DFT results

PBEsol gives TiRhCoSn (space group F-43m, cubic) (remark: not the ground state) a lowest optical phonon at the zone centre (negative if imaginary) of 158.8 cm⁻¹.

PBEsol predicts that Ni2AgCuIn8 (space group P422, tetragonal) has a lowest optical phonon at the zone centre (negative if imaginary) of 58.47 cm⁻¹.

PBEsol gives ZrPdGe (space group P21/m) a lowest optical phonon at the zone centre (negative if imaginary) of 75.28 cm⁻¹.

PET-MAD-S 1.6 (machine-learned potential) gives Hf6N5 (space group C2/m) a lowest optical phonon at the zone centre (negative if imaginary) of 115.0 cm⁻¹.

PBEsol predicts that Y2SnTe4 (space group C2/m, monoclinic) has a lowest optical phonon at the zone centre (negative if imaginary) of 54.65 cm⁻¹.

PBEsol gives MgTlO6I (space group P312, trigonal) a lowest optical phonon at the zone centre (negative if imaginary) of 87.76 cm⁻¹.

r2SCAN gives AuInBi (space group P6_3mc, hexagonal) a lowest optical phonon at the zone centre (negative if imaginary) of 21.49 cm⁻¹.

Stillinger-Weber (force field) gives Zn2SeTe (space group Cm) a lowest optical phonon at the zone centre (negative if imaginary) of 71.15 cm⁻¹.

PET-OMat-S+D3(BJ) (machine-learned potential) predicts that PtTeSe4 (space group P-1) has a lowest optical phonon at the zone centre (negative if imaginary) of 63.48 cm⁻¹.

PBEsol gives MgLaPd2Al (space group P4/nmm) a lowest optical phonon at the zone centre (negative if imaginary) of 54.76 cm⁻¹.

MACE-MPA-0 (machine-learned potential) predicts that Ta2WMoC4 (space group P3m1, trigonal) has a lowest optical phonon at the zone centre (negative if imaginary) of 74.49 cm⁻¹.

PET-OMat-S (machine-learned potential) gives Hf4ZnAlN2 (space group P-6m2) a lowest optical phonon at the zone centre (negative if imaginary) of 46.53 cm⁻¹.

PET-OMAD-S (machine-learned potential) predicts that IrPTe (space group Pca2_1, orthorhombic) has a lowest optical phonon at the zone centre (negative if imaginary) of 104.4 cm⁻¹.

MACE-MPA-0 (machine-learned potential) gives SrMg2Au4Al (space group R-3m, rhombohedral) a lowest optical phonon at the zone centre (negative if imaginary) of 43.04 cm⁻¹.

r2SCAN predicts that Sr2ZnGa2 (space group C2/m) has a lowest optical phonon at the zone centre (negative if imaginary) of 54.44 cm⁻¹.

PET-OMat-S (machine-learned potential) predicts that Ir2NiO6 (space group P42/mnm) has a lowest optical phonon at the zone centre (negative if imaginary) of 97.19 cm⁻¹.